First-principles data

According to RPBE//rev-vdW-DF2, NH* dissociation into H* and N* on Mo(110) with 12.5 preadsorbed NH per nm² (1.12 nm² surface supercell) (remark: not checked against measurements; the layer rearranges into a higher form than its reference, and a lower one may exist) has a surface reaction energy ΔE, each adsorbate in its own cell of -0.06 eV. At the rev-vdW-DF2 level, an ordered monolayer of the phosphonic acid C12H27O3P (R-PO(OH)2 → RPO3H* + ½ H2, R = dodecyl) on bare Cu(100) substrate (surface density 3.94 molecules per nm², 1 in each cell) (remark: this kind of calculation missed its lab check; such changes were mostly too negative) shows a change in work function after coating (Δφ) of -1.40 eV. At the HSE06 on r²SCAN geometries level, a Ga atom (bonded to 4 O; 3.57 Å from the defect) at an O vacancy holding one H (charge +1; as H on metal; the missing O was bonded to 3 In and 1 Zn; nearest metals Zn at 1.8 Å, In at 2.1 Å, In at 2.4 Å, In at 2.5 Å and Ga at 3.6 Å) in amorphous InGaZnO4 (remark: such values missed their lab check; a learned potential made the glass) shows a ⁷¹Ga quadrupolar coupling constant C_Q of -12.9 MHz. According to HSE06 hybrid DFT, hafnium-site arsenic (AsHf) in tetragonal hafnium oxide (remark: this charge state isn't settled) has a d_min(As–O), q = +1 of 1.71 Å, a Δr(As) from the lattice site, q = +1 of 0.00 Å, a d_min(As–O), q = -1 of 1.81 Å, a Δr(As) from the lattice site, q = -1 of 0.46 Å, a d_min(As–O), q = -3 of 2.04 Å and a Δr(As) from the lattice site, q = -3 of 1.03 Å. At the r²SCAN+rVV10 level, MgCp2 adsorbed on bare AlN(10-10) (coverage 1.08 × 10¹⁴ cm⁻², molecular state) (remark: partly dissociated, with a bond stretched by over 18%) shows a surface distortion energy of 1.12 eV, an adsorbate strain energy (distortion/interaction analysis) of 2.54 eV, an E_int between the deformed adsorbate and surface of -7.10 eV and a change in nonlocal dispersion energy on adsorption of -0.76 eV. At the r2SCAN meta-GGA level, Au migration by the interstitial mechanism in α-quartz SiO2 in P3221 (path: the lowest for long-range travel along one line, charge -1) (remark: a rival form or path lies close; not checked against measurements) shows a diffusion barrier at -1.5% volume change under isotropic (hydrostatic) strain of 0.136 eV, a diffusion barrier at +1.5% volume change under isotropic (hydrostatic) strain of 0.174 eV, an activation energy for migration under -2% biaxial strain in the (001) plane of 0.077 eV, an activation energy for migration under +2% biaxial strain in the (001) plane of 0.221 eV, a diffusion barrier for the most favourable orientation under uniaxial [100] loading, strain -1% of 0.123 eV and a diffusion barrier for the most favourable orientation under uniaxial [100] loading, strain +1% of 0.152 eV. According to r²SCAN+rVV10, the band of the As-H stretch of AsH2 bonded to Si (the higher in wavenumber of 2 such; one mode per cell) at the reacting site after the step AsH3(g) → AsH2* + H* (at the two atoms of one dimer (bare Si and bare Ge)) on bare Si(001) slab with the (2×1) reconstruction (2.4 nm² supercell) (remark: the product may have lower forms) has a ⟨d⟩ of the stretching bonds of 1.524 Å and a longitudinal interatomic force constant (Cartesian IFC) of the bond of 16.4 eV/Å². At the PBEsol on r²SCAN+rVV10 geometries level, rutile TiO2 with 6 Ti replaced by Zr in a supercell of 8 formula units (single quasirandom supercell with Cm symmetry at zero stress, a ≤ b along the ideal rutile axes) (remark: not checked against measurements) shows an avg. O Born effective charge (BEC, aa component) of -2.80 e, a mean Born effective charge Z*_bb of O of -2.80 e and an average Born effective charge of O along the c axis of -3.33 e. According to ωB97M-V//r²SCAN+rVV10, the reaction N-H* + Ru(dmpd)2 → N-Ru(dmpd)* + Hdmpd (Ru(dmpd)2 = bis(2,4-dimethylpentadienyl)ruthenium) on β-Si3N4(0001) with 6.0 OH and 6.0 NH per nm² (1.50 nm² cell) (remark: not checked against measurements; the slab has a lower form) has an E(adsorbed products) − E(separated reactants) of 0.11 eV, an overall reaction energy, separated reactants to separated products of 0.77 eV and a desorption energy of the gaseous by-product of 0.66 eV. According to LAK on r²SCAN geometries, a Ga atom (neighbours O at 1.81, 1.83, 1.86 and 1.87 Å; nearest metal Zn at 2.82 Å; 4.49 Å from the defect) at an O vacancy (charge +1; the missing O was bonded to 4 Zn; nearest metals Zn at 1.8 Å, Zn at 2.2 Å, Zn at 2.2 Å, Zn at 2.5 Å and Zn at 3.3 Å) in amorphous Ga-Zn oxide (Ga:Zn = 1:2) (remark: not checked against measurements; a learned potential made the glass; it may ionize in a larger cell; the isotropic part lacks core polarization; this form is never the stable one in HSE06) has a Fermi contact term of the ⁶⁹Ga nucleus of 90.0 MHz, a smallest-magnitude principal value of the ⁶⁹Ga hyperfine tensor of 88.0 MHz, a ⁶⁹Ga HFC tensor principal value of intermediate magnitude of 88.0 MHz and a principal value of A(⁶⁹Ga) with the largest magnitude of 95.0 MHz. According to HSE06 (relaxed in HSE06), the F_O defect in a-In-Ga-Zn-O with a cation ratio of In:Ga:Zn = 1:2:1 (O site with Ga–O = 1.83 Å, In–O = 2.06 Å and Zn–O = 2.19 Å before defect formation) (remark: a learned potential made the glass; not checked against measurements; one site in one model; may include the glass's own relaxation; includes a lasting rearrangement of the glass) has a transition level (+/−) below E_c of -0.64 eV. At the ωB97M-V//ωB97X-D3(BJ) level, the gas-phase insertion reaction of SiCl2 with SiH2I2 giving SiH2ISiCl2I (remark: this method missed its lab check on activation energies) shows an activation enthalpy at 298 K relative to the separated reactants on the singlet surface of 39.4 kJ mol⁻¹. According to harmonic transition-state theory on RPBE//rev-vdW-DF2, the dissociation of adsorbed CCOH into adsorbed CCO and H on Ru(0001) has a log10 of the forward rate constant in s⁻¹ at 200 °C of 3.6, a log10 of the forward rate constant in s⁻¹ at 300 °C of 5.3, a log10 of the forward rate constant in s⁻¹ at 400 °C of 6.5 and a log10 of the backward rate constant in site⁻¹ s⁻¹ at 300 °C and unit coverages of -3.1. According to PBEsol on rescaled r²SCAN geometries, an unsupported Ø 0.43 nm nanowire with [100] axial orientation, made of Ru2Si in #62 (6 atoms/cell, cell formula Ru4Si2) has a maximum atomic magnetic moment of 0.93 μ_B, a minimum atomic magnetic moment m_min (negative when opposite to the largest moment) of -0.02 μ_B and a net magnetic moment per 6-atom cell (sum of atomic moments) of 2.10 μ_B. According to scalar-relativistic r²SCAN, a pair of neutral Mn and W atoms in vacuum (lowest-energy electronic solution found, vs. two non-interacting atoms) (remark: not checked against measurements) has an energy relative to the separated atoms at R = 0.3 Å of 10177.3 eV, an energy relative to the separated atoms at R = 0.35 Å of 6760.0 eV, an energy relative to the separated atoms at R = 0.4 Å of 4579.5 eV, an energy relative to the separated atoms at R = 0.45 Å of 3183.2 eV, an energy relative to the separated atoms at R = 0.5 Å of 2274.9 eV and an energy relative to the separated atoms at R = 0.6 Å of 1227.4 eV. According to DFT-LDA, polar orthorhombic (Pca21) ZrO2 with uncompensated vacancies on 3.12% of the O sites ((111) film at 0% biaxial strain, Zr32O62 cell, single domain, axis 1 the long one and 3 along the polarization as counted from fluorite) (remark: not checked against measurements) has a second-order elastic constant C44 of 86 GPa, a second-order elastic constant C55 of 95 GPa and a second-order elastic constant C66 of 131 GPa. At the RPBE-D3//r²SCAN+rVV10 level, HCl adsorbed on hydroxylated wurtzite ZnO(10-10), with 3.0 terminal OH, 3.0 bridging OH and 3.0 H2O per nm² (coverage 0.75 per nm², reacted: split into Cl (unbound) and H (on O), 1 Cl-H bond opened) (remark: not checked against measurements; other products may be lower) shows a reaction energy for chemisorption from the gas, with reaction at the surface (negative = exothermic) of -1.07 eV. At the ωB97M-V/SMD//B3LYP-D4 level, the second intermediate in the aqueous cleavage of the Zr-O bond of Zr(OH)2F-OZr(OH)3 (a cluster model of ZrO2) by H2O2 (keeping its O-O bond) (3 further explicit waters, etchant at 1 mol/L, a path on which the metal first binds the new group; at this point: with the bond whole and a new group other than water on the metal) shows a Zr–O(leaving group) Wiberg bond index of 0.46, an intrinsic atomic orbital partial charge on the central zirconium atom of 1.80 e and an IAO charge on the leaving O of -0.83 e. At the HISS level, a Ge dangling bond (backed by two Ge and one O) near the interface of Al2O3 on Ge(001) (0.3 Å into the Ge from interface 2, the lower (001) face of Ge against Al2O3, total charge 0, reaction: Ge• + H2 → Ge-H + H) (remark: one path at one site in one model; the released atom ends up bonded, not free; an end point may not be fully relaxed; more than one step, with one saddle converged; the path dips below its start; not checked against measurements) shows an activation energy of the forward reaction of 1.01 eV. At the HSE06 on r²SCAN geometries level, a Zn atom (bonded to 4 O at 1.89 to 2.04 Å) in amorphous InGaZnO_x (In/Ga/Zn molar ratio 1/1/4) (defect-free, melt-quenched sample 1) (remark: such values missed their lab check; a learned potential made the glass) shows a ⁶⁷Zn quadrupolar coupling constant C_Q of 37.5 MHz. According to LAK ΔSCF on r²SCAN geometries, a Ga atom (neighbours O at 1.83, 1.88 and 1.94 Å; H at 1.57 Å; nearest metal Zn at 3.04 Å; 1.57 Å from the defect) at an O vacancy holding one H (charge -1; as H on metal; the missing O was bonded to 1 Ga and 3 Zn; nearest metals Zn at 1.4 Å, Zn at 1.4 Å, Zn at 1.6 Å, Zn at 3.4 Å and Zn at 3.4 Å) in amorphous In-Ga-Zn oxide (In:Ga:Zn = 1:3:6) (remark: not checked against measurements; a learned potential made the glass; metals trap two of the electrons, and in HSE06 such forms are almost never as stable as charge +1; without the cell's charged background, about 0.2 eV higher per unit of positive charge) has a Ga 2p core-level binding energy shift relative to the Ga average in the defect-free film of -0.27 eV. According to rev-vdW-DF2 on r²SCAN+rVV10 geometries, the reaction Ti-O + NH3 → Ti-NH2 + H-O of one molecule with one Ti-O bond in amorphous TiO2 (at one 1.92 Å bond picked as typical, with the attacked Ti bonded to 6 O, and the leaving O to 3 Ti at angles of 97° and 155° to the bond) (remark: the same calculation in r2SCAN+rVV10 missed its lab check on reaction energies; a learned potential made the glass; other bonds change too; the search is unsure in glasses with a metal; the attacked bond doesn't fully break) has a reaction energy ΔE referenced to the isolated molecule and the bare glass, negative if favorable of 1.31 eV. According to scalar-relativistic LDA, a pair of neutral Ti and Te atoms in vacuum (lowest-energy electronic solution found, vs. two non-interacting atoms) (remark: not checked against measurements) has an energy relative to the separated atoms at R = 1.2 Å of 73.65 eV, an energy relative to the separated atoms at R = 1.3 Å of 47.81 eV, an energy relative to the separated atoms at R = 1.4 Å of 31.30 eV, an energy relative to the separated atoms at R = 1.5 Å of 19.76 eV, an energy relative to the separated atoms at R = 1.6 Å of 11.57 eV and an energy relative to the separated atoms at R = 1.8 Å of 1.770 eV. According to a mean-field microkinetic model on rev-vdW-DF2 (worse than guessing on published processes), thermal ALD, film: CoAl, starting surface: CoAl(110), mixed Al/Co termination, pulse sequence: Co(CO)3(NO), Al(C2H5)3 (doses: 10 Pa for 2 s then 100 Pa for 10 s, with 5 s purges) (remark: this model missed its lab check; growth from the precursor alone may be false; the model has no sink for the precursor's carbon, so any that stays limits growth; saturation is unsure, as dense layers rebuild the surface; no growth of CoAl, with solid Al2O3 favoured; that may be false, as this functional puts deposition too far uphill; the co-reactant alone keeps depositing its own metal; not yet steady) has a net Al loading per cycle at T = 300 °C of 0.015 atoms/nm² and a net Co loading per cycle at T = 300 °C of 0.015 atoms/nm². According to harmonic transition-state theory on RPBE//rev-vdW-DF2, the reaction SiH2F2* → SiHF2* + H* on Si-terminated Mo3Si(110) (remark: no saddle was found on the path) has a log10 of the forward rate constant in s⁻¹ at 200 °C of 9.2, a log10 of the forward rate constant in s⁻¹ at 300 °C of 10.0, a log10 of the forward rate constant in s⁻¹ at 400 °C of 10.6 and a log10 of the reactive sticking probability at 300 °C of -0.2. According to r2SCAN meta-GGA, InP (indium phosphide) in #216 (relaxed (111)[11-2] shear, constant hydrostatic P = 8 GPa, stress and strain measured from the pressurized state) (remark: not checked against measurements) has an ideal shear strength (ISS) taken as the first peak in true stress of 3.14 GPa and an engineering shear strain γ at the ideal shear strength of 28 %. According to r²SCAN+rVV10, a 4-layer stack of BN in Ab Ca Bc Cb stacking (sites lettered from the bottom, anions in capitals) (remark: not checked against measurements) has a proportion of the conduction-band-edge state localised in layer 1 from the bottom of 32 %, a proportion of the conduction-band-edge state localised in layer 2 from the bottom of 39 %, a proportion of the conduction-band-edge state localised in layer 3 from the bottom of 24 % and a proportion of the conduction-band-edge state localised in layer 4 from the bottom of 5 %. According to transition-state theory on r²SCAN+rVV10, the reaction Si-H + HBr → Si-Br + H2 of one molecule with one Si-H bond in amorphous SiN:H containing 20 at.% hydrogen (modeled as Si44N62H26) (at one 1.48 Å bond selected for a low transition-state energy, attacked Si coordinated by H (1.48 Å) and three N (1.74, 1.75 and 1.78 Å), leaving H by 1 Si) (remark: not checked against measurements; the glass is a bond-switching model; no tunnelling or back reaction) has a lg A at 25 °C (prefactor A in s⁻¹, incl. ZPVE contribution) of 12.6, a base-10 logarithm of the unimolecular rate constant in s⁻¹ for reaction of the pre-reactive complex at 400 °C of 1.4, a log10 per-bond rate (s⁻¹, equilibrated with 1 bar of gas, 400 °C) of -0.6, a lg A at 400 °C (prefactor A in s⁻¹, incl. ZPVE contribution) of 12.5, a base-10 logarithm of the unimolecular rate constant in s⁻¹ for reaction of the pre-reactive complex at 900 °C of 6.2 and a log10 per-bond rate (s⁻¹, equilibrated with 1 bar of gas, 900 °C) of 2.2. According to r²SCAN+rVV10, one He atom in methyl-terminated OSG (SiCOH) with Me/Si = 1.0 (Si22C22O33H66 cell) (lowest-energy interstitial site of one cell, centre 2.4 Å from the nearest pristine host atom, shortest contact with the host He···H 2.50 Å) (remark: not checked against measurements; the glass is a bond-switching model) has an insertion energy (from the gas phase, negative when bound) of -0.02 eV and a zero-point correction to the dissolution energy of 0.02 eV. At the DFT (PBEsol) level, polar orthorhombic (Pca21) Hf0.5Zr0.5O2 (uniform switching with polar-spacer interchange, (001) film, ε_biax = -2%, one quasirandom Hf16Zr16O64 cell) (remark: the same calculation in r2SCAN+rVV10 missed its lab check; real films switch at far lower fields) shows an intrinsic coercive field from the maximum slope of the switching path, forward of 15.6 MV/cm and a theoretical intrinsic coercivity from the steepest slope of the polarization-reversal path, backward of 15.5 MV/cm. At the transition-state theory on HSE06-D3(BJ)//r²SCAN+rVV10 level, the reaction [C6H6N]* + MoOCl4 → Cl* + [C6H6N]MoOCl3 at a full inhibitor layer of aniline (bound by aniline + OH* → C6H6N* + H2O; 4.5 per nm²), less one molecule per cell, on amorphous Al2O3 with 7.2×10¹⁴ OH/cm² (at a gas pressure of 10 Pa, in a 1.11 nm² simulation cell) (remark: not checked against measurements; from a constrained structure, not a true saddle; its electronic state is in doubt; one patch of a glass that a learned potential made; the slab has a lower form; with estimated vibrations) shows a log10 of the site-normalized net reaction rate in s⁻¹ at 250 °C, with competing channels neglected of 4.2, a log10 of the site-normalized net reaction rate in s⁻¹ at 400 °C, with competing channels neglected of 4.1 and a log10 of the site-normalized net reaction rate in s⁻¹ at 550 °C, with competing channels neglected of 3.8. At the transition-state theory on ωB97M(2)//ωB97M-V level, the gas-phase reaction Mo(NMe2)6 → MoH(NMe2)5 + MeN=CH2 (remark: not checked against measurements) shows a log10 of the high-pressure-limit rate constant in s⁻¹ at 200 °C of -14.7, a log10 of the high-pressure-limit rate constant in s⁻¹ at 300 °C of -9.8 and a log10 of the high-pressure-limit rate constant in s⁻¹ at 400 °C of -6.3.